Computed values

Bi2O2(SO3) (space group P1, No. 1) | r2SCAN shifted to the HSE06 gap | refractive index (589 nm, 46° from c): 2.21 | real part of the refractive index at 589 nm with the electric field 34° off the b axis: 2.31 | refractive index n at 45° from [100] (λ = 589 nm): 2.36
SrCu(OH)4·H2O (space group P2/c, No. 13) | r2SCAN shifted to the HSE06 gap | RI at 589 nm (close to the ab-plane normal): 1.57 | refractive index along the b axis at 589 nm: 1.62 | refractive index n at 7° from [100] (λ = 589 nm): 1.63
UOSeI (space group R3m, No. 160) | r2SCAN+rVV10 shifted to the HSE06 gap | RI at 589 nm (polarization ⊥ c): 3.31 | refractive index for 589 nm light polarised parallel to the c-axis: 3.60
RbLiTiO3 (space group Cmcm, No. 63) | r2SCAN shifted to the HSE06 gap | refractive index along the a axis at 589 nm: 1.84 | refractive index along the b axis at 589 nm: 1.94 | refractive index for 589 nm light polarised parallel to the c-axis: 1.92
K3Tl3PbBr8 (space group R-3m, No. 166) | r2SCAN shifted to the HSE06 gap + spin-orbit coupling | RI at 589 nm (polarization ⊥ c): 1.98 | refractive index for 589 nm light polarised parallel to the c-axis: 2.01
Cs2HgPb (space group Cmcm, No. 63) | r2SCAN shifted to the HSE06 gap | refractive index along the a axis at 589 nm: 2.38 | refractive index along the b axis at 589 nm: 2.82 | refractive index for 589 nm light polarised parallel to the c-axis: 2.21
CaMg14CoO16 (space group P4/mmm, No. 123) | r2SCAN+U shifted to the HSE06 gap | RI at 589 nm (polarization ⊥ c): 1.74 | refractive index for 589 nm light polarised parallel to the c-axis: 1.76
K3Pm2SmO6 (space group C2/m, No. 12) | r2SCAN shifted to the HSE06 gap | refractive index n for 589 nm light polarised normal to (001): 1.80 | refractive index along the a axis at 589 nm: 1.89 | refractive index along the b axis at 589 nm: 1.89
CsAlP2Se2S5 (space group C2, No. 5) | r2SCAN+rVV10 shifted to the HSE06 gap | refractive index for 589 nm light polarised parallel to the c-axis: 2.28 | refractive index along the b axis at 589 nm: 2.36 | refractive index n at 589 nm for polarisation normal to (100): 2.50
CaFeTeO6 (space group P-31c) | r2SCAN+U shifted to the HSE06 gap | RI at 589 nm (polarization ⊥ c): 2.04 | refractive index for 589 nm light polarised parallel to the c-axis: 2.03
BiBr3 (space group C2/m, No. 12) | r2SCAN shifted to the HSE06 gap + spin-orbit coupling | refractive index n for 589 nm light polarised normal to (001): 2.56 | refractive index along the a axis at 589 nm: 2.66 | refractive index along the b axis at 589 nm: 2.67
NaLi2Nb3N6 (space group C2/m, No. 12) | r2SCAN shifted to the HSE06 gap | refractive index (589 nm, 34° from c): 2.72 | refractive index along the b axis at 589 nm: 4.02 | refractive index n at 50° from [100] (λ = 589 nm): 4.04